Calculated properties

transition-state theory on rev-vdW-DF2//r2SCAN+rVV10 predicts that the reaction SiH2Cl2(g) → SiHCl2* + H* (dissociative adsorption; SiHCl2 goes to the Ge atom and H to the Si atom) at two bonded surface atoms (bare Si and bare Ge) on otherwise hydrogen-terminated Si(110) surface (1.25 nm² surface cell) (remark: r2SCAN+rVV10 missed its lab check on barriers) has a common logarithm of the barrier-crossing frequency per free site, in s⁻¹, from the gas at 1 Torr and 400 °C of -0.1, a common logarithm of the barrier-crossing frequency per free site, in s⁻¹, from the gas at 1 Torr and 600 °C of 0.2, a common logarithm of the barrier-crossing frequency per free site, in s⁻¹, from the gas at 1 Torr and 800 °C of 0.4, a common logarithm of the barrier-crossing frequency per free site, in s⁻¹, from the gas at 1 Torr and 1000 °C of 0.6, a log10(k/s⁻¹) from the adsorbed state at 400 °C of 8.4 and a log10(k/s⁻¹) from the adsorbed state at 600 °C of 9.1.
transition-state theory on rev-vdW-DF2//r2SCAN+rVV10 predicts that the reaction In(CH3)3(g) + H* → In(CH3)2* + CH4(g) (exchange with a surface group; the molecule's C atom bonds to the surface group's H atom, and the rest of the molecule stays on the surface) at a surface P atom on H-covered InP(001)-2×2 (one H per dimer, 1.39 nm² cell) (remark: not checked against measurements) has a common logarithm of the barrier-crossing frequency per free site, in s⁻¹, from the gas at 1 Torr and 400 °C of -0.7, a common logarithm of the barrier-crossing frequency per free site, in s⁻¹, from the gas at 1 Torr and 550 °C of -0.5, a common logarithm of the barrier-crossing frequency per free site, in s⁻¹, from the gas at 1 Torr and 700 °C of -0.4, a log10(k/s⁻¹) from the adsorbed state at 400 °C of 5.6, a log10(k/s⁻¹) from the adsorbed state at 550 °C of 6.8 and a log10(k/s⁻¹) from the adsorbed state at 700 °C of 7.6.
transition-state theory on ωB97M-V//r2SCAN+rVV10 with a CCSD(T) cluster correction gives the etch step (*O)2SiF(OH) + HF(g) → (*O)SiF2(OH) + *OH (HF breaking the Si-O back bond) on amorphous SiO2 surface with 4.1 OH nm⁻² (Si site with initial d(Si–F) = 1.59 Å and d(Si–O) = 1.59, 1.61, 1.63 Å, 1.45 nm² supercell) (remark: r2SCAN+rVV10 missed its lab check on barriers; a higher saddle may lie on the way; one patch of a glass that a learned potential made; one site of one small amorphous model; the reference surface relaxed to a lower form; the surface is metastable, as it has a lower form) a log10 of the gas-surface reaction rate per open site in s⁻¹ at 1 Torr and 250 °C, gas phase as the initial state of -3.2, a log10 of the gas-surface reaction rate per open site in s⁻¹ at 1 Torr and 600 °C, gas phase as the initial state of -0.9, a log10(k/s⁻¹) from the adsorbed state at 25 °C of -8.4, a log10(k/s⁻¹) from the adsorbed state at 250 °C of 0.4 and a log10(k/s⁻¹) from the adsorbed state at 600 °C of 5.1.
transition-state theory on r2SCAN+rVV10 gives the reaction Si3H8(g) + H* → SiH3* + Si2H6(g) (exchange with a surface group; the two bonds swap partners) at a surface Ge atom on Ge(110) surface with H termination (1.36 nm² surface cell) (remark: not checked against measurements; a lower path may exist) a common logarithm of the barrier-crossing frequency per free site, in s⁻¹, from the gas at 1 Torr and 300 °C of -15.3, a common logarithm of the barrier-crossing frequency per free site, in s⁻¹, from the gas at 1 Torr and 400 °C of -12.8, a common logarithm of the barrier-crossing frequency per free site, in s⁻¹, from the gas at 1 Torr and 500 °C of -11.0, a log10(k/s⁻¹) from the adsorbed state at 300 °C of -6.3, a log10(k/s⁻¹) from the adsorbed state at 400 °C of -3.6 and a log10(k/s⁻¹) from the adsorbed state at 500 °C of -1.5.
transition-state theory on rev-vdW-DF2//r2SCAN+rVV10 predicts that the etch step (*Ge)2(*GeCl)SiCl + HCl(g) → (*Ge)2SiCl2 + *GeHCl (HCl breaking the Si-Ge dimer bond; Ge in place of three of the site's Si neighbours) on Si(100)-(2×1):Cl with one Cl on each dimer atom (1.18 nm² surface cell) (remark: r2SCAN+rVV10 missed its lab check on barriers) has a log10 of the gas-surface reaction rate per open site in s⁻¹ at 1 Torr and 25 °C, gas phase as the initial state of -21.6, a log10 of the gas-surface reaction rate per open site in s⁻¹ at 1 Torr and 250 °C, gas phase as the initial state of -11.2, a log10 of the gas-surface reaction rate per open site in s⁻¹ at 1 Torr and 600 °C, gas phase as the initial state of -5.6, a log10(k/s⁻¹) from the adsorbed state at 25 °C of -14.9 and a log10(k/s⁻¹) from the adsorbed state at 250 °C of -3.7.
transition-state theory on r2SCAN+rVV10 predicts that the reaction N2(g) → N2* (addition to dangling bonds; one N atom bonds to each site) at an atom of a step's edge and the lower terrace's nearest (bare Si and bare C) on stepped 4H-SiC(000-1) surface with bilayer steps, H-terminated except at the reaction site (2.62 nm² surface cell) (remark: this method missed its lab check on barriers; a barrierless path may exist) has a common logarithm of the barrier-crossing frequency per free site, in s⁻¹, from the gas at 1 Torr and 1100 °C of 4.2, a common logarithm of the barrier-crossing frequency per free site, in s⁻¹, from the gas at 1 Torr and 1350 °C of 4.3 and a common logarithm of the barrier-crossing frequency per free site, in s⁻¹, from the gas at 1 Torr and 1600 °C of 4.4.
transition-state theory on HSE06-D3(BJ)//r2SCAN+rVV10 predicts that the reaction (O)2Sn(NMe2)2* + H2O → (O)2Sn(NMe2)(OH)* + HNMe2 (co-reactant's ligand exchange; following O-H* + Sn(NMe2)4 → O-Sn(NMe2)3* + HNMe2 and then O-H* + O-Sn(NMe2)3* → (O)2Sn(NMe2)2* + HNMe2; the grafted Sn is bonded to two O of the surface) on rutile SnO2(110), hydroxylated with 4.7 terminal OH/nm² and 4.7 bridging OH/nm² (1.29 nm² surface cell) (remark: r2SCAN+rVV10 missed its lab check on barriers; a lower path may exist; sensitive to the slab's thickness; the products lie above the transition state; the starting fragment isn't quite the equation's) has a common logarithm of the barrier-crossing frequency per free site, in s⁻¹, from the gas at 1 Torr and 100 °C of 3.6, a common logarithm of the barrier-crossing frequency per free site, in s⁻¹, from the gas at 1 Torr and 200 °C of 3.2, a common logarithm of the barrier-crossing frequency per free site, in s⁻¹, from the gas at 1 Torr and 300 °C of 2.9, a common logarithm of the barrier-crossing frequency per free site, in s⁻¹, from the gas at 1 Torr and 400 °C of 2.7, a log10(k/s⁻¹) from the adsorbed state at 100 °C of 6.4 and a log10(k/s⁻¹) from the adsorbed state at 200 °C of 7.8.
transition-state theory on rev-vdW-DF2//r2SCAN+rVV10 gives the reaction O-GaEt2* + H2O → O-GaEt(OH)* + C2H6 (co-reactant's ligand exchange; following O-H* + GaEt3 → O-GaEt2* + C2H6; the grafted Ga is bonded to two O of the surface) on OH-terminated amorphous InGaZnO4 (6.9 OH/nm²) (1.16 nm² surface cell) (remark: r2SCAN+rVV10 missed its lab check on barriers; a lower path may exist; one patch of a glass that a learned potential made) a common logarithm of the barrier-crossing frequency per free site, in s⁻¹, from the gas at 1 Torr and 100 °C of -4.5, a common logarithm of the barrier-crossing frequency per free site, in s⁻¹, from the gas at 1 Torr and 200 °C of -3.2, a common logarithm of the barrier-crossing frequency per free site, in s⁻¹, from the gas at 1 Torr and 300 °C of -2.4 and a common logarithm of the barrier-crossing frequency per free site, in s⁻¹, from the gas at 1 Torr and 400 °C of -1.8.